Task: estimate the PBEsol ΔSCF on r²SCAN+rVV10 geometries result for a surface W atom (bonded to 10 W, and to Al of the adsorbate; level with the adsorbate-free surface's top heavy atom; one of 3 alike) beside reacted AlMe3 (split into CH3Al (on W) and 2 × CH3 (on W)) on bare W(110) slab (areal coverage of 0.88 per square nanometer) (remark: its lab check passed, but had no case like this; other products may be lower).
Answer: binding energy E_b of the tungsten 4f7/2 level with respect to the Fermi energy after calibration to one experimental line 30.98 eV and W 4f7/2 CLS relative to the substrate component -0.41 eV